First-principles data

## Cs2V5O13 (I4mm), Cl substituting for O (site 4 of 4), 1 in 26
r²SCAN results
total magnetic moment per cell: 3 Bohr magnetons
largest local magnetic moment (spin contribution): 0.788 Bohr magnetons